Relaxed structures from a DFT study of these cases:
- an O vacancy with added H near the interface of Hf0.5Zr0.5O2/SiO2 on Si(001)
- an O vacancy near the interface of Hf0.5Zr0.5O2/SiO2 on Si(001)

They can include metastable forms and reference structures, such as a clean host or a free molecule. Learned potentials proposed many of the starting structures, and made any amorphous part.

A periodic cell (H5Hf17O129Si122Zr16, charge +1), relaxed in HSE06:
289
Lattice="10.8885 0 0 0 10.8885 0 1.0861 -0.355 38.0228" pbc="T T T"
O 2.88 2.727 0.143
O 8.345 8.104 0.218
Si 4.048 3.86 0.294
Si 9.479 9.266 0.299
Si 1.621 1.734 0.439
Si 2.026 7.058 0.398
Si 4.127 9.388 0.43
Si 7.223 6.973 0.527
Si 7.528 1.808 0.61
Si 9.203 3.579 0.635
Si 2.86 0.059 1.627
Si 0.272 8.159 1.566
Si 8.51 0.026 1.737
Si 5.694 2.802 1.673
Si 3.057 5.471 1.732
Si 8.341 5.393 1.819
Si 5.66 8.207 1.76
Si 0.135 2.775 1.869
Si 4.302 1.39 2.988
Si 9.82 6.804 3.014
Si 1.566 9.544 3.012
Si 1.594 4.169 3.084
Si 4.377 6.811 3.139
Si 7.065 9.581 3.064
Si 9.821 1.303 3.205
Si 6.957 4.118 3.175
Si 5.669 0.047 4.391
Si 8.389 2.721 4.442
Si 2.968 2.755 4.386
Si 2.955 8.205 4.39
Si 8.445 8.181 4.38
Si 0.301 -0.035 4.504
Si 0.256 5.506 4.451
Si 5.685 5.487 4.548
Si 1.652 1.389 5.796
Si 7.026 1.381 5.785
Si 4.295 4.098 5.809
Si 9.775 4.106 5.776
Si 1.615 6.865 5.785
Si 7.104 6.854 5.814
Si 9.782 9.515 5.802
Si 4.33 9.561 5.765
Si 8.415 0.023 7.111
Si 0.262 2.751 7.131
Si 5.689 2.753 7.14
Si 2.959 5.498 7.134
Si 5.713 8.218 7.138
Si 3.006 0.039 7.161
Si 8.445 5.469 7.166
Si 0.263 8.183 7.166
Si 4.37 1.403 8.523
Si 9.771 1.384 8.475
Si 1.61 4.142 8.485
Si 7.055 4.103 8.501
Si 4.348 6.836 8.487
Si 9.806 6.827 8.532
Si 1.633 9.552 8.502
Si 7.086 9.574 8.498
Si 11.121 0.009 9.821
Si 3.011 2.819 9.82
Si 5.707 5.479 9.85
Si 5.763 0.057 9.863
Si 8.413 2.734 9.855
Si 11.158 5.469 9.886
Si 3.019 8.208 9.861
Si 8.438 8.208 9.86
Si 1.62 1.422 11.059
Si 9.746 4.115 11.203
Si 1.651 6.845 11.217
Si 7.061 6.85 11.195
Si 4.436 9.566 11.193
Si 7.096 1.386 11.289
Si 4.37 4.141 11.252
Si 9.78 9.56 11.252
Si 3.045 0.134 12.364
Si 11.134 2.694 12.44
Si 5.74 2.783 12.628
Si 3.036 5.547 12.605
Si 8.395 5.506 12.564
Si 5.79 8.217 12.618
Si 11.179 8.2 12.571
Si 8.419 -0.017 12.682
Si 1.607 4.074 13.73
Si 1.758 9.646 13.699
Si 4.361 1.358 13.89
Si 9.855 1.351 13.924
Si 9.801 6.837 13.928
Si 7.052 4.181 14.011
Si 4.362 6.954 14.014
Si 7.133 9.496 14.156
Si 0.654 0.211 15.126
Si 2.714 2.537 15.059
Si 8.735 2.987 15.146
Si 10.964 5.18 15.067
Si 3.446 8.852 15.107
Si 5.23 10.462 15.164
Si 5.918 5.826 15.347
Si 8.354 7.847 15.515
O 1.653 1.414 15.594
O 9.853 4.092 15.657
O 7.146 6.797 15.819
H 0.789 5.816 16.196
O 8.074 2.225 16.446
O 3.162 3.326 16.416
O 11.328 10.236 16.516
H 5.444 -0.023 16.584
O 2.767 8.802 16.622
O 5.137 5.514 16.754
O 9.063 8.029 17.023
Si 1.481 9.367 17.418
Si 7.829 2.768 17.943
Si 2.637 3.425 17.934
O 6.53 3.717 17.938
O 0.672 8.074 17.949
O 1.133 4.063 18.02
Si 5.343 4.777 18.167
Si 10.075 7.502 18.177
O 10.127 5.89 18.265
O 9.243 3.443 18.361
O 2.515 1.948 18.55
O 3.878 4.224 18.661
Si 10.548 4.37 18.658
O 2.001 10.248 18.675
O 7.38 1.61 18.956
O 5.944 5.75 19.333
Si 2.018 0.753 19.483
O 9.713 8.011 19.724
O 6.451 10.191 19.854
O 11.402 1.038 20.04
Si 7.378 0.6 20.195
O 10.719 4.175 20.247
O 8.948 0.193 20.356
O 3.005 0.713 20.753
Si 6.429 5.642 20.869
H 10.558 6.059 20.959
Si 10.216 0.827 21.081
Si 10.341 7.485 21.115
O 3.764 8.364 21.067
O 7.887 4.997 21.186
Hf 5.622 9.135 21.241
O 6.5 7.21 21.405
O 2.799 5.966 21.48
O 1.013 8.06 21.479
O 6.877 1.201 21.608
O 5.233 4.831 21.634
Si 2.614 7.54 21.815
O 9.906 2.218 21.943
Zr 9.676 4.271 21.875
Si 3.729 4.821 22.186
O 2.998 3.382 22.254
O 10.568 -0.119 22.365
O 9.533 7.757 22.49
Hf 3.155 1.2 22.617
O 4.765 10.472 22.589
O 7.059 9.453 22.694
O 11.213 4.908 23.085
O 2.263 10.293 23.274
O 1.406 1.939 23.374
Zr 7.37 7.52 23.37
O 2.62 7.874 23.418
Zr 11.517 9.233 23.443
Hf 6.541 0.595 23.501
O 4.869 1.86 23.669
O 3.612 5.153 23.804
O 6.755 5.598 23.901
Hf 10.368 1.474 23.968
O 8.334 1.744 24.024
O 8.973 4.453 23.996
O 5.351 7.73 24.048
Hf 1.782 3.875 24.129
Zr 4.038 9.376 24.229
Zr 10.197 5.957 24.812
O 11.295 7.782 24.837
O 10.726 10.594 24.878
Zr 7.465 3.51 25.014
Hf 5.132 5.919 25.048
O 8.552 7.473 24.974
O 5.932 10.106 25.021
O 11.006 2.953 25.246
O 3.497 0.285 25.252
O 5.509 3.937 25.547
O 1.186 5.417 25.499
O 6.551 1.567 25.585
Zr 4.506 2.093 25.728
O 2.688 3.003 25.769
O 3.38 8.697 26.038
Hf 1.929 7.206 26.213
O 3.642 6.072 26.506
O 6.591 6.266 26.549
O 8.544 9.751 26.61
O 9.676 5.975 26.705
Zr 6.702 -0.244 26.819
O 7.854 3.691 26.937
Hf 8.217 7.588 26.984
Hf 10.428 10.427 26.957
O 1.416 0.768 27.053
O 9.893 1.471 27.117
O 1.137 9.088 27.073
Zr 2.916 10.412 27.086
Hf 0.881 2.709 27.159
O 4.697 0.788 27.422
O 6.459 8.781 27.685
Zr 6.528 4.944 28.093
O 10.356 3.898 28.238
O 1.729 6.734 28.167
O 9.892 7.893 28.183
O 7.237 1.117 28.261
O 2.261 3.651 28.333
O 4.93 3.625 28.359
Hf 8.83 2.489 28.48
Zr 3.334 5.383 28.521
O 8.024 6.148 28.737
Hf 9.97 5.833 28.886
O 5.141 6.359 28.968
O 2.725 9.626 29.049
O 10.516 10.317 29.008
Zr 11.631 8.508 29.155
Zr 5.572 1.847 29.265
O 11.702 1.866 29.511
O 7.273 3.459 29.505
Hf 5.72 8.318 29.524
O 5.377 10.458 29.761
O 3.688 1.482 29.934
Hf 2.293 2.921 30.293
O 11.03 6.915 30.265
O 9.173 1.849 30.365
O 2.838 5.03 30.391
O 7.334 8.196 30.499
Zr 10.821 0.484 30.738
Hf 3.592 10.361 30.662
O 9.55 4.629 30.829
O 4.391 8.477 31.03
O 11.687 9.355 31.04
O 5.806 2.494 31.311
Zr 7.889 3.225 31.532
O 1.94 0.835 31.703
O 1.038 3.669 31.774
O 3.482 3.362 32.133
Si 10.559 4.477 32.075
Si 7.681 8.403 32.063
O 7.055 4.938 32.184
O 9.14 7.844 32.318
Hf 11.126 7.837 32.305
O 9.836 0.158 32.447
O 2.382 7.185 32.352
O 7.445 9.953 32.423
Si 4.803 2.58 32.6
Zr 2.498 5.162 32.576
O 11.202 5.789 32.74
O 7.732 1.701 32.753
O 3.177 9.824 32.807
O 4.236 1.09 32.947
O 6.481 7.593 32.888
Si 8.351 0.251 33.072
Si 2.722 0.462 33.106
O 4.72 5.943 33.064
Hf 4.036 7.936 33.086
O 9.737 3.571 33.173
Si 6.368 5.939 33.22
O 5.406 3.289 33.933
O 11.169 8.715 34.062
O 1.909 0.779 34.42
O 2.419 5.221 34.516
O 7.18 5.832 34.623
O 8.193 0.058 34.681
Si 9.966 3.423 34.844
O 3.384 7.625 34.924
O 11.493 2.873 35.174
O 3.465 2.544 35.412
O 8.774 2.489 35.35
O 9.614 4.897 35.382
O 9.249 7.455 35.356
Si 5.09 2.8 35.48
Si 10.736 8.136 35.499
O 6.174 1.579 35.636
Si 1.942 1.951 35.557
Si 8.476 6.052 35.597
Si 2.423 6.463 35.563
Si 7.78 1.246 35.697
O 11.803 6.971 35.838
O 5.426 3.822 36.701
O 10.812 9.226 36.719
O 1.88 1.266 37.016
O 2.871 5.908 37.014
O 7.87 5.997 37.095
O 8.143 0.808 37.19
H 5.857 9.598 37.237
H 10.752 3.638 37.316
O 4.131 7.898 37.975

A periodic cell (H5Hf17O129Si122Zr16, net moment 1 μB), relaxed in HSE06:
289
Lattice="10.8885 0 0 0 10.8885 0 1.0861 -0.355 38.0228" pbc="T T T"
O 2.902 2.71 0.177
O 8.368 8.096 0.238
Si 4.068 3.847 0.297
Si 9.502 9.258 0.277
Si 1.636 1.721 0.443
Si 2.047 7.049 0.374
Si 4.155 9.38 0.44
Si 7.241 6.965 0.524
Si 7.547 1.796 0.592
Si 9.226 3.569 0.64
Si 2.882 0.048 1.635
Si 0.297 8.15 1.556
Si 8.535 0.017 1.727
Si 5.721 2.79 1.676
Si 3.074 5.463 1.725
Si 8.36 5.383 1.822
Si 5.686 8.197 1.772
Si 0.155 2.762 1.88
Si 4.331 1.377 2.995
Si 9.848 6.794 3.013
Si 1.59 9.527 3.018
Si 1.622 4.158 3.089
Si 4.398 6.796 3.143
Si 7.097 9.572 3.069
Si 9.841 1.287 3.211
Si 6.984 4.103 3.183
Si 5.7 0.034 4.402
Si 2.998 2.743 4.394
Si 2.981 8.191 4.402
Si 8.476 8.17 4.388
Si 8.416 2.708 4.456
Si 0.284 5.495 4.458
Si 0.326 10.839 4.511
Si 5.711 5.473 4.555
Si 1.682 1.374 5.806
Si 7.056 1.366 5.803
Si 4.327 4.082 5.823
Si 9.808 4.092 5.79
Si 1.645 6.849 5.8
Si 7.134 6.839 5.824
Si 4.362 9.545 5.778
Si 9.814 9.499 5.817
Si 8.448 0.007 7.13
Si 0.297 2.735 7.148
Si 3.038 0.025 7.176
Si 5.722 2.739 7.161
Si 2.994 5.481 7.152
Si 8.478 5.456 7.182
Si 0.295 8.167 7.185
Si 5.747 8.203 7.155
Si 4.403 1.387 8.544
Si 9.808 1.367 8.496
Si 1.649 4.124 8.508
Si 7.094 4.086 8.523
Si 4.386 6.816 8.508
Si 1.669 9.534 8.523
Si 7.123 9.555 8.521
Si 9.838 6.813 8.556
Si 11.157 -0.01 9.847
Si 5.8 0.041 9.883
Si 8.453 2.717 9.882
Si 3.049 2.802 9.853
Si 0.307 5.451 9.907
Si 5.751 5.463 9.877
Si 3.056 8.186 9.883
Si 8.474 8.192 9.894
Si 1.655 1.4 11.089
Si 9.79 4.098 11.234
Si 1.687 6.823 11.243
Si 7.105 6.828 11.237
Si 4.479 9.542 11.212
Si 7.137 1.364 11.315
Si 4.42 4.125 11.284
Si 9.82 9.545 11.29
Si 3.084 0.103 12.382
Si 11.169 2.672 12.477
Si 3.08 5.531 12.631
Si 8.45 5.487 12.611
Si 11.217 8.176 12.608
Si 8.455 -0.032 12.726
Si 5.795 2.764 12.664
Si 5.833 8.205 12.652
Si 1.8 9.622 13.728
Si 1.662 4.044 13.754
Si 4.41 1.32 13.898
Si 9.883 1.344 13.978
Si 9.851 6.818 13.992
Si 4.398 6.948 14.043
Si 7.119 4.152 14.062
Si 7.185 9.465 14.208
Si 0.681 0.179 15.149
Si 2.764 2.486 15.07
Si 11.055 5.17 15.108
Si 8.814 2.994 15.248
Si 3.481 8.847 15.16
Si 5.278 10.443 15.196
Si 5.959 5.803 15.352
O 1.689 1.38 15.604
Si 8.404 7.813 15.606
O 9.955 4.087 15.734
O 7.176 6.771 15.856
H 0.932 5.803 16.203
O 3.241 3.234 16.434
O 11.339 10.207 16.529
H 5.487 -0.015 16.608
O 8.219 2.293 16.601
O 5.136 5.45 16.719
O 2.805 8.84 16.673
O 9.086 7.98 17.116
Si 1.485 9.354 17.465
O 0.71 8.024 17.93
Si 2.752 3.313 17.964
O 6.724 3.906 18.004
Si 7.916 2.828 18.096
O 1.242 3.968 18.06
Si 5.395 4.808 18.172
O 10.21 5.813 18.153
Si 10.135 7.436 18.259
O 2.646 1.859 18.613
O 9.37 3.397 18.641
O 3.978 4.14 18.661
Si 10.676 4.365 18.666
O 1.931 10.232 18.742
O 7.273 1.682 19.002
O 5.822 5.882 19.305
Si 1.976 0.74 19.561
O 9.855 7.81 19.818
O 11.35 1.201 19.941
O 6.427 10.2 19.893
Si 7.322 0.636 20.235
O 8.921 0.347 20.34
O 11.008 4.439 20.297
H 0.999 4.733 20.572
Si 6.346 5.67 20.826
O 2.843 0.617 20.893
Si 10.178 1.054 21.035
O 7.777 4.964 21.032
Hf 5.611 9.135 21.32
O 6.471 7.204 21.409
Si 10.213 7.269 21.366
O 6.793 1.213 21.634
O 5.199 4.784 21.569
O 2.757 5.843 21.597
O 3.761 8.274 21.556
O 1.008 7.828 21.787
O 9.9 2.446 21.874
Zr 9.527 4.625 21.995
O 2.946 3.265 22.193
Si 3.735 4.662 22.2
Si 2.569 7.367 22.166
O 10.584 0.143 22.32
O 9.537 8.343 22.437
O 4.733 10.497 22.635
O 7.027 9.445 22.697
Hf 3.078 1.075 22.785
O 11.26 4.906 23.14
Zr 7.467 7.494 23.335
O 2.17 10.015 23.287
Zr 11.167 9.331 23.395
Hf 6.469 0.616 23.537
O 1.396 1.915 23.503
O 4.833 1.929 23.693
O 3.705 4.921 23.826
O 2.78 7.487 23.809
Hf 10.256 1.663 23.894
O 8.224 1.752 23.968
O 9.027 4.279 24.04
O 6.772 5.415 23.95
O 5.473 7.689 24.05
Hf 1.776 3.868 24.173
Zr 4.019 9.252 24.178
O 10.512 -0.16 24.815
Zr 10.183 5.903 24.837
O 11.199 7.786 24.754
Zr 7.4 3.52 24.987
Hf 5.124 5.916 25.029
O 8.539 7.455 24.974
O 5.875 10.106 25.028
O 3.422 0.324 25.1
O 10.982 3.026 25.287
O 1.191 5.443 25.526
O 6.508 1.573 25.598
Zr 4.469 2.132 25.737
O 2.653 3.009 25.848
O 5.489 3.976 25.764
Hf 1.945 7.284 26.014
O 3.454 8.749 26.066
O 3.634 6.081 26.455
O 6.551 6.305 26.533
O 8.494 9.755 26.599
O 9.615 5.97 26.736
Zr 6.65 10.635 26.808
O 7.839 3.702 26.924
O 1.08 9.125 26.936
Hf 10.378 10.478 26.885
O 1.345 0.796 26.989
Hf 8.169 7.587 26.976
Zr 2.87 10.46 26.987
O 9.839 1.506 27.112
Hf 0.839 2.736 27.172
O 4.614 0.786 27.377
O 6.425 8.784 27.686
Zr 6.44 4.905 28.001
O 1.759 6.86 28.069
O 9.831 7.896 28.19
O 7.174 1.117 28.261
O 2.192 3.742 28.336
O 10.297 3.91 28.273
Hf 8.765 2.507 28.448
O 4.869 3.59 28.411
Zr 3.246 5.491 28.463
O 7.928 6.13 28.723
Hf 9.873 5.84 28.88
O 5.076 6.373 28.926
O 2.663 9.67 28.95
O 10.497 10.337 28.953
Zr 11.605 8.51 29.054
Zr 5.525 1.847 29.273
O 11.72 1.883 29.484
O 7.222 3.467 29.499
Hf 5.669 8.307 29.496
O 5.294 10.445 29.733
O 3.645 1.488 29.952
O 11.024 6.923 30.218
O 9.161 1.867 30.341
Hf 2.296 2.981 30.255
O 2.813 5.094 30.381
O 7.284 8.215 30.484
Hf 3.491 10.345 30.599
Zr 10.808 0.501 30.671
O 9.507 4.642 30.856
O 4.318 8.469 30.996
O 11.727 9.363 30.966
O 5.795 2.478 31.329
Zr 7.865 3.236 31.495
O 1.91 0.837 31.708
O 1.029 3.692 31.746
Si 7.666 8.43 32.034
O 3.484 3.402 32.109
Si 10.549 4.491 32.071
O 7.046 4.942 32.196
Hf 11.122 7.861 32.229
O 9.133 7.88 32.272
O 9.838 0.141 32.399
O 2.361 7.217 32.356
O 7.43 9.977 32.413
Zr 2.484 5.194 32.527
Si 4.783 2.603 32.602
O 11.191 5.816 32.714
O 7.763 1.727 32.754
O 3.18 9.847 32.801
O 6.482 7.615 32.884
Si 8.366 0.265 33.04
O 4.202 1.141 33.007
Si 2.705 0.478 33.096
O 4.717 5.972 33.054
Hf 4.027 7.964 33.055
O 9.772 3.582 33.197
Si 6.362 5.962 33.211
O 5.393 3.315 33.938
O 11.165 8.704 34.026
O 1.9 0.786 34.428
O 2.42 5.23 34.49
O 7.176 5.854 34.624
O 8.224 0.073 34.66
Si 9.984 3.437 34.85
O 3.39 7.643 34.914
O 11.506 2.885 35.214
O 8.798 2.5 35.376
O 9.617 4.905 35.404
O 9.252 7.462 35.359
O 3.474 2.543 35.451
Si 5.098 2.802 35.472
Si 2.434 6.471 35.529
Si 10.748 8.133 35.463
O 6.194 1.589 35.628
Si 1.951 1.95 35.563
Si 8.476 6.061 35.588
Si 7.802 1.252 35.677
O 11.814 6.979 35.835
O 5.441 3.809 36.713
O 10.819 9.219 36.702
O 1.893 1.257 37.029
O 2.887 5.916 36.991
O 7.874 6.007 37.096
O 8.151 0.802 37.18
H 10.792 3.643 37.335
H 5.893 9.595 37.256
O 4.164 7.889 37.986

A periodic cell (H5Hf17O129Si122Zr16, net moment 1 μB), relaxed in HSE06:
289
Lattice="10.8885 0 0 0 10.8885 0 1.0861 -0.355 38.0228" pbc="T T T"
O 2.89 2.721 0.173
O 8.355 8.107 0.23
Si 4.062 3.852 0.302
Si 9.495 9.263 0.28
Si 1.628 1.728 0.447
Si 2.038 7.054 0.382
Si 4.14 9.388 0.441
Si 7.234 6.973 0.525
Si 7.539 1.803 0.597
Si 9.214 3.578 0.641
Si 2.87 0.056 1.64
Si 0.284 8.156 1.56
Si 8.525 0.023 1.729
Si 5.71 2.794 1.678
Si 3.065 5.47 1.729
Si 8.349 5.392 1.825
Si 5.673 8.204 1.769
Si 0.143 2.771 1.879
Si 4.315 1.387 2.999
Si 9.831 6.804 3.017
Si 1.573 9.538 3.019
Si 1.606 4.168 3.09
Si 4.384 6.808 3.144
Si 7.08 9.582 3.068
Si 9.826 1.299 3.211
Si 6.967 4.114 3.183
Si 5.683 0.044 4.402
Si 2.979 2.755 4.397
Si 2.964 8.203 4.402
Si 8.457 8.181 4.39
Si 0.308 -0.038 4.512
Si 8.399 2.72 4.455
Si 0.266 5.506 4.46
Si 5.693 5.484 4.556
Si 1.66 1.387 5.807
Si 7.035 1.381 5.802
Si 4.305 4.098 5.824
Si 9.786 4.105 5.79
Si 1.625 6.863 5.8
Si 7.112 6.852 5.825
Si 9.792 9.514 5.818
Si 4.341 9.559 5.778
Si 8.425 0.023 7.13
Si 0.272 2.749 7.149
Si 3.014 0.038 7.176
Si 5.698 2.753 7.159
Si 2.971 5.497 7.153
Si 8.454 5.469 7.182
Si 0.272 8.181 7.184
Si 5.723 8.216 7.155
Si 4.376 1.404 8.543
Si 9.781 1.384 8.499
Si 1.621 4.141 8.504
Si 7.066 4.102 8.522
Si 4.359 6.836 8.511
Si 1.642 9.55 8.523
Si 7.095 9.574 8.518
Si 9.813 6.828 8.553
Si 11.13 0.005 9.847
Si 3.017 2.819 9.848
Si 5.77 0.059 9.882
Si 8.422 2.735 9.883
Si 5.721 5.48 9.876
Si 11.167 5.468 9.906
Si 3.027 8.207 9.888
Si 8.446 8.21 9.886
Si 1.624 1.42 11.089
Si 9.758 4.119 11.232
Si 1.655 6.843 11.244
Si 7.075 6.853 11.229
Si 4.446 9.569 11.217
Si 7.103 1.383 11.315
Si 4.382 4.143 11.278
Si 9.788 9.559 11.286
Si 3.054 0.134 12.393
Si 11.132 2.688 12.474
Si 3.044 5.547 12.631
Si 8.42 5.518 12.602
Si 5.8 8.226 12.647
Si 11.183 8.193 12.61
Si 8.421 -0.02 12.72
Si 5.751 2.783 12.656
Si 1.763 9.646 13.726
Si 1.616 4.065 13.75
Si 4.369 1.359 13.92
Si 9.842 1.357 13.971
Si 7.073 4.186 14.031
Si 9.816 6.84 13.999
Si 4.364 6.97 14.037
Si 7.147 9.485 14.205
Si 2.713 2.528 15.092
Si 11.002 5.176 15.112
Si 0.644 0.201 15.151
Si 8.742 3.007 15.21
Si 3.445 8.867 15.152
Si 5.241 10.466 15.195
Si 5.924 5.827 15.347
O 1.651 1.399 15.604
Si 8.366 7.841 15.61
O 9.888 4.089 15.69
O 7.141 6.792 15.86
H 0.883 5.786 16.215
O 8.069 2.31 16.527
O 3.138 3.3 16.455
O 11.31 10.228 16.532
H 5.454 -0.009 16.611
O 5.095 5.467 16.707
O 2.77 8.847 16.664
O 9.046 8.031 17.117
Si 1.456 9.368 17.461
O 0.673 8.048 17.933
Si 7.83 2.825 18.043
Si 2.642 3.376 17.991
O 6.599 3.868 18.036
O 1.13 3.976 18.104
O 10.124 5.837 18.1
Si 5.31 4.825 18.166
Si 10.097 7.445 18.244
O 9.275 3.399 18.521
O 2.625 1.899 18.617
O 3.878 4.215 18.67
Si 10.561 4.402 18.732
O 1.929 10.251 18.729
O 7.253 1.642 18.957
O 5.766 5.913 19.289
Si 1.973 0.762 19.544
O 9.838 7.822 19.82
O 11.346 1.197 19.941
O 6.437 10.185 19.883
Si 7.322 0.633 20.208
O 8.92 0.349 20.35
O 10.749 4.514 20.31
Si 6.317 5.691 20.792
O 2.849 0.632 20.88
Si 10.183 1.055 21.033
O 7.73 4.945 20.968
Hf 5.631 9.127 21.304
O 6.5 7.208 21.405
Si 10.204 7.297 21.358
O 3.786 8.257 21.509
O 6.791 1.213 21.613
O 5.185 4.826 21.579
O 2.725 5.84 21.702
Zr 9.486 4.612 21.842
O 1.028 7.844 21.806
O 9.907 2.434 21.89
Si 3.747 4.666 22.244
Si 2.596 7.404 22.174
O 10.611 0.153 22.323
O 2.989 3.254 22.272
H 1.074 5.25 22.308
O 9.556 8.38 22.443
O 4.76 10.478 22.636
O 7.062 9.46 22.679
Hf 3.12 1.052 22.764
O 11.383 4.873 22.997
Zr 7.53 7.526 23.316
O 2.216 10.018 23.292
Zr 11.202 9.352 23.394
Hf 6.521 0.604 23.514
O 1.449 1.881 23.539
O 4.886 1.9 23.711
O 2.823 7.518 23.816
Hf 10.295 1.688 23.881
O 3.754 4.908 23.875
O 8.255 1.754 23.956
O 9.181 4.246 24.03
O 6.848 5.335 23.982
O 5.523 7.663 24.049
Zr 4.08 9.252 24.21
Hf 1.893 3.78 24.28
O 11.228 7.792 24.748
O 10.539 -0.145 24.817
Zr 10.173 5.935 24.844
Zr 7.484 3.524 24.973
Hf 5.198 5.897 25.045
O 8.556 7.466 24.988
O 5.935 10.096 25.027
O 3.482 0.296 25.132
O 11.069 3.006 25.317
O 1.213 5.442 25.442
O 6.581 1.559 25.618
Zr 4.57 2.094 25.754
O 5.561 3.959 25.813
O 2.744 2.981 25.898
Hf 1.987 7.27 25.995
O 3.504 8.725 26.089
O 3.666 6.051 26.444
O 6.586 6.307 26.547
O 8.543 9.741 26.616
O 9.645 5.963 26.722
Zr 6.707 10.626 26.816
O 7.902 3.699 26.925
O 1.123 9.108 26.934
Hf 10.429 10.468 26.878
O 1.391 0.771 27
Hf 8.195 7.587 26.999
Zr 2.919 10.439 27.003
O 9.881 1.493 27.134
Hf 0.867 2.701 27.23
O 4.679 0.754 27.393
O 6.462 8.78 27.699
Zr 6.473 4.869 27.988
O 1.786 6.837 28.051
O 9.867 7.874 28.199
O 7.217 1.1 28.281
O 2.224 3.735 28.346
O 10.331 3.903 28.286
O 4.904 3.564 28.425
Hf 8.794 2.496 28.458
Zr 3.281 5.484 28.464
O 7.961 6.111 28.717
Hf 9.904 5.827 28.897
O 5.107 6.361 28.923
O 2.705 9.641 28.96
O 10.54 10.32 28.953
Zr 11.644 8.494 29.055
Zr 5.559 1.822 29.292
O 0.869 1.873 29.472
O 7.254 3.455 29.504
Hf 5.69 8.292 29.503
O 5.326 10.436 29.758
O 3.67 1.473 29.953
O 11.065 6.909 30.221
O 9.205 1.866 30.35
Hf 2.331 2.976 30.265
O 2.847 5.087 30.384
O 7.307 8.193 30.486
Hf 3.519 10.332 30.613
Zr 10.839 0.489 30.673
O 9.533 4.646 30.856
O 4.346 8.456 31.006
O 11.759 9.353 30.968
O 5.82 2.471 31.338
Zr 7.893 3.232 31.504
O 1.931 0.833 31.708
O 1.051 3.687 31.743
Si 7.691 8.414 32.035
O 3.506 3.394 32.112
Si 10.574 4.488 32.072
O 7.065 4.933 32.196
Hf 11.15 7.856 32.237
O 9.159 7.864 32.265
O 9.861 0.123 32.394
O 2.385 7.212 32.362
O 7.456 9.961 32.411
Zr 2.51 5.19 32.534
Si 4.805 2.595 32.609
O 7.79 1.712 32.746
O 11.218 5.81 32.718
O 3.199 9.841 32.805
O 6.505 7.604 32.886
Si 8.39 0.251 33.04
O 4.222 1.133 33.007
Si 2.723 0.474 33.1
O 4.735 5.965 33.055
Hf 4.05 7.958 33.067
O 9.786 3.581 33.191
Si 6.38 5.951 33.214
O 5.41 3.312 33.942
O 11.177 8.706 34.027
O 1.912 0.781 34.426
O 2.44 5.227 34.493
O 7.189 5.842 34.625
O 8.241 0.068 34.659
Si 9.995 3.434 34.848
O 3.407 7.637 34.92
O 11.517 2.883 35.205
O 3.485 2.537 35.444
O 8.806 2.497 35.364
O 9.629 4.903 35.4
O 9.262 7.458 35.352
Si 5.109 2.798 35.477
Si 2.444 6.467 35.535
Si 10.756 8.133 35.465
O 6.205 1.583 35.623
Si 1.961 1.947 35.563
Si 8.488 6.058 35.591
Si 7.813 1.249 35.675
O 11.824 6.976 35.826
O 5.446 3.805 36.715
O 10.824 9.217 36.702
O 1.894 1.258 37.027
O 2.887 5.914 36.998
O 7.88 6.006 37.094
O 8.159 0.806 37.178
H 10.774 3.647 37.331
H 5.873 9.605 37.254
O 4.147 7.899 37.985
